Compound  Symmetry  Method  Lowest optical phonon at the zone centre (negative if imaginary) [cm⁻¹]
Co$_{7}$Pt$_{3}$  C2/m, #12  SevenNet-0 (machine-learned potential)  58.56